{"formula": "Ba3Co2RuO9", "sg": "Cm", "xc": "r2SCAN+U", "occupation n_5p per Ba atom": 5.9, "mean energy of the filled barium 5p states measured from the valence band edge [eV]": -11.05, "occupation n_3d per Co atom": 7.0, "mean energy of the filled cobalt 3d states measured from the valence band edge [eV]": -3.17, "occupation n_4d per Ru atom": 5.6, "mean energy of the filled ruthenium 4d states measured from the valence band edge [eV]": -4.14}
{"formula": "Y5Sc4Ir4", "sg": "I4/m", "xc": "r2SCAN meta-GGA", "occupation n_4d per Y atom": 2.0, "occupied Y 4d band center relative to the Fermi level [eV]": -2.01, "occupation n_3d per Sc atom": 1.8, "occupied Sc 3d band center relative to the Fermi level [eV]": -1.97, "occupation n_5d per Ir atom": 8.2, "occupied Ir 5d band center relative to the Fermi level [eV]": -2.72}
{"formula": "Sr3Pt2Sn3", "sg": "Cmcm", "xc": "r2SCAN meta-GGA", "occupation n_5d per Pt atom": 9.2, "occupied Pt 5d band center relative to the Fermi level [eV]": -3.13, "occupation n_5s per Sn atom": 1.6, "occupied Sn 5s band center relative to the Fermi level [eV]": -7.24, "occupation n_5p per Sn atom": 3.3, "occupied Sn 5p band center relative to the Fermi level [eV]": -2.22}
{"formula": "HfAu2Zn", "sg": "P63/mmc", "xc": "r2SCAN meta-GGA", "occupation n_5d per Hf atom": 3.2, "occupied Hf 5d band center relative to the Fermi level [eV]": -3.02, "occupation n_5d per Au atom": 9.6, "occupied Au 5d band center relative to the Fermi level [eV]": -5.71, "occupation n_3d per Zn atom": 10, "occupied Zn 3d band center relative to the Fermi level [eV]": -7.79}
{"formula": "Mn2OF3", "sg": "C2/m", "xc": "r2SCAN+U", "occupation n_3d per Mn atom": 5.0, "occupied Mn 3d band center relative to the Fermi level [eV]": -3.43, "occupation n_2p per O atom": 5.1, "occupied O 2p band center relative to the Fermi level [eV]": -3.57, "occupation n_2p per F atom": 5.7, "occupied F 2p band center relative to the Fermi level [eV]": -5.55}
{"formula": "Y5NiPb3", "sg": "P63/mcm", "xc": "r2SCAN meta-GGA", "occupation n_4d per Y atom": 2.0, "occupied Y 4d band center relative to the Fermi level [eV]": -1.94, "occupation n_3d per Ni atom": 8.9, "occupied Ni 3d band center relative to the Fermi level [eV]": -2.00, "occupation n_6s per Pb atom": 1.5, "occupied Pb 6s band center relative to the Fermi level [eV]": -8.92}
{"formula": "NiSn2", "sg": "Cmce", "xc": "r2SCAN meta-GGA", "occupation n_3d per Ni atom": 8.9, "occupied Ni 3d band center relative to the Fermi level [eV]": -2.20, "occupation n_5s per Sn atom": 1.5, "occupied Sn 5s band center relative to the Fermi level [eV]": -7.64, "occupation n_5p per Sn atom": 2.6, "occupied Sn 5p band center relative to the Fermi level [eV]": -4.02}
{"formula": "rhombohedral CaUO4", "xc": "r2SCAN meta-GGA", "occupation n_6d per U atom": 1.6, "mean energy of the filled uranium 6d states measured from the valence band edge [eV]": -3.27, "occupation n_5f per U atom": 2.5, "mean energy of the filled uranium 5f states measured from the valence band edge [eV]": -1.47, "occupation n_2p per O atom": 4.7, "mean energy of the filled oxygen 2p states measured from the valence band edge [eV]": -1.89}
{"formula": "C14H9Cl3N2", "sg": "P-1", "xc": "r2SCAN+rVV10", "occupation n_3p per Cl atom": 5.0, "mean energy of the filled chlorine 3p states measured from the valence band edge [eV]": -3.48}
{"formula": "KAs4O6I", "sg": "P6/mmm", "xc": "r2SCAN+rVV10", "occupation n_3p per K atom": 6.0, "mean energy of the filled potassium 3p states measured from the valence band edge [eV]": -12.56, "occupation n_4s per As atom": 1.4, "mean energy of the filled arsenic 4s states measured from the valence band edge [eV]": -7.96, "occupation n_4p per As atom": 1.8, "mean energy of the filled arsenic 4p states measured from the valence band edge [eV]": -4.94}
{"formula": "Ca3AgZn8", "sg": "R3m", "xc": "r2SCAN meta-GGA", "occupation n_4d per Ag atom": 9.9, "occupied Ag 4d band center relative to the Fermi level [eV]": -4.85, "occupation n_3d per Zn atom": 10, "occupied Zn 3d band center relative to the Fermi level [eV]": -7.51}
{"formula": "Au5Ge2Sb2", "sg": "C2/m", "xc": "r2SCAN meta-GGA", "occupation n_5d per Au atom": 9.6, "occupied Au 5d band center relative to the Fermi level [eV]": -4.71, "occupation n_4s per Ge atom": 1.7, "occupied Ge 4s band center relative to the Fermi level [eV]": -8.25, "occupation n_4p per Ge atom": 2.7, "occupied Ge 4p band center relative to the Fermi level [eV]": -3.59}